formula  space group  functional  result
Cs₂RbCoC₆N₆  P2₁/c  r2SCAN  effective hole mass along a direction tilted 16° from the normal to the b–c plane 46 m₀
Ga₃IrSc₂  P6₃/mmc  r2SCAN  per-atom electron population of the occupied Ga(4p) states 2.5; barycentre of the filled part of the Ga 4p band referenced to the Fermi energy -3.78 eV
RuNiYP₂  I-4m2  r2SCAN  plasma energy ħω_p 3.40 eV; rms Fermi velocity ⟨v_F²⟩^(1/2) 3.54 ×10⁵ m/s; ρλ 17.4 ×10⁻¹⁶ Ω m²; lowest Drude plasma frequency 2.73 eV; maximum Drude plasma frequency 4.44 eV; ρ0λ along the best axis 11.0 ×10⁻¹⁶ Ω m²
MgTa₂P₆O₂₁  P2₁/c  r2SCAN  calculated band-gap energy 4.16 eV
HgLi₂GeO₄  I-42m  r2SCAN  formation energy from the elements -1.68 eV per atom
Ir₂YO₆  P-31m  r2SCAN  max. atomic-sphere spin moment ms 0.63 μ_B
TiVC  I-42d  r2SCAN  principal EFG component Vzz at the Ti site 7.22 ×10²¹ V/m²; quadrupole asymmetry parameter for titanium 0.86; magnitude of e²qQ/h at the Ti site 43.1 MHz; frequency of the uppermost Ti NQR line 8.51 MHz; principal EFG component Vzz at the V site 8.33 ×10²¹ V/m²; quadrupole asymmetry parameter for vanadium 0.78
La2Pt3AgAs4  P-4m2  r2SCAN  DOS at EF with SOC 0.27 per eV per atom
ScTl₃Sb₂Se₆  C2/m  r2SCAN+rVV10 shifted to the HSE06 gap  calculated onset–gap separation (E_onset − E_gap) 0.59 eV; direct optical absorption onset E_onset at 10 μm⁻¹ 1.86 eV; α_direct at λ = 589 nm 26 per μm; ideal PCE at 0.5 μm absorber thickness (direct transitions only) 17.4 %
AlCa  Pmmn  r2SCAN  ε2 at 3 eV excluding the intraband (Drude) term 11; ε2 at 5 eV excluding the intraband (Drude) term 4.4
RhMnTlSe₃  Cmcm  r2SCAN  average Bader charge of Tl 0.57 e; average Bader charge of Mn 1.06 e; average Bader charge of Rh 0.30 e; average Bader charge of Se -0.64 e
Ti3Si  P63/mmc  r2SCAN  average Bader charge of Ti 0.68 e; average Bader charge of Si -2.05 e
Cs3PrHo2S6  C2/m  r2SCAN+rVV10  electron m* (∥ b) 0.45 m₀; effective mass of electrons at an angle of 3° to the crystallographic a axis 0.46 m₀; electron effective mass along a direction 3° from the reciprocal axis c* 0.58 m₀
C₈H₈BrNO  P-1  r2SCAN+rVV10  formation energy from the elements -0.06 eV per atom
C₁₁H₇Co₂N₃O₇  P-1  r2SCAN+rVV10  single-crystal elastic constant C24 -4.7 GPa; single-crystal elastic constant C25 -4.1 GPa; single-crystal elastic constant C26 -8.5 GPa; single-crystal elastic constant C34 4.5 GPa; single-crystal elastic constant C35 -15.3 GPa; single-crystal elastic constant C36 -2.1 GPa
MgRh2Sb  I4/mmm  r2SCAN  average Bader volume of Mg 5.1 Å3; average Bader volume of Rh 19.4 Å3; average Bader volume of Sb 18.6 Å3